Simulation summary

compound & space group & functional & formation energy from the elements [eV atom⁻¹] \\
\hline
Nb$_{2}$Si$_{3}$C$_{3}$Sn$_{2}$ & R3m & r2SCAN & 0.36 \\